KInGeO4 [P21/m] by r2SCAN shifted to the HSE06 gap → direct absorption edge (α = 1 μm⁻¹) 3.76 eV, calculated absorption onset energy minus bandgap 0.06 eV, direct absorption edge (α = 10 μm⁻¹) 5.08 eV, direct optical absorption coefficient α at λ = 589 nm 0.00 per μm, ideal solar cell efficiency for a 0.5 μm thick absorber with direct absorption only 0.4 %
ZnRbCl₃ [Cmc2₁] by r2SCAN+rVV10 shifted to the HSE06 gap → direct absorption edge (α = 1 μm⁻¹) 5.90 eV, calculated absorption onset energy minus bandgap 0.05 eV, direct absorption edge (α = 10 μm⁻¹) 6.50 eV, direct optical absorption coefficient α at λ = 589 nm 0.00 per μm, ideal solar cell efficiency for a 0.5 μm thick absorber with direct absorption only 0.0 %